formula, symmetry, system, theory, remark, result, observed
Pb4SrTe5, No. 166, ε_biax = +0.8% in the (0001) plane, LDA, -, "computed direct gap Eg,dir 0.970 eV", -
ordered Hf0.25Zr0.75S2, No. 12, +1.8% [010]/[100] shear strain, r²SCAN+D3(BJ), -, "computed direct gap Eg,dir 1.272 eV", -
MgHg2Zn3Se6, No. 25, at 2 GPa, evGW0@r²SCAN, -, "computed direct gap Eg,dir 1.543 eV", -
Ti2PtNiGe2, No. 160, -, SCAN, -, "computed direct gap Eg,dir 1.382 eV", -
beta-Ga2Se3, Cc, +1% uniaxial strain along [001], r2SCAN, -, "computed direct gap Eg,dir 1.589 eV", "unstrained Ga2Se3 (β, Cc): band gap 1.98 eV (300 K, electrical)"
Na2NiO3, No. 12, -, GW (G₀W₀@PBEsol), -, "computed direct gap Eg,dir 1.859 eV", -
InGaCdO4, No. 160, in the InGaZnO4 lattice, HSE06, -, "computed direct gap Eg,dir 2.704 eV", -
MgLa2O4, Cmce, on the lattice of MgIn2O4, DD-RSH-CAM, -, "computed direct gap Eg,dir 5.466 eV", -
Cs2RbAsF6, No. 225, -, evGW@r²SCAN, -, "computed direct gap Eg,dir 7.660 eV; median ħω of optical transitions 16.39 eV", -
C14H16Cl2N2O6, No. 2, at 4 GPa, rVV10, doubtful: the cell isn't fully relaxed, "computed direct gap Eg,dir 1.313 eV", -
ordered In0.5Al0.5S, No. 15, in the InAlSe2 lattice, MGGAC, -, "computed direct gap Eg,dir 1.277 eV", -
87R-silicon carbide, -, "ε_[1-100] = +1.5%, uniaxial", r²SCAN+D3(BJ), -, "computed direct gap Eg,dir 3.464 eV", "unstrained SiC (3C, F-43m): smallest direct gap 6.0 eV (298 K)"
BeCu2GeS4, No. 82, ε_biax = -1% in the (001) plane, GW (G₀W₀@r²SCAN), -, "computed direct gap Eg,dir 2.169 eV; median ħω of optical transitions 6.348 eV", -
YLuH2O2S2, No. 6, ε_biax = +2.4% in the (001) plane, TASK, -, "computed direct gap Eg,dir 4.476 eV", -
CaAl2As2, R-3m, +5.4% shear strain between [1-100] and [11-20], r²SCAN-L, -, "computed direct gap Eg,dir 1.174 eV", -
C14H8Se2, P21/c, -, HSE06+D3, -, "computed direct gap Eg,dir 3.216 eV", -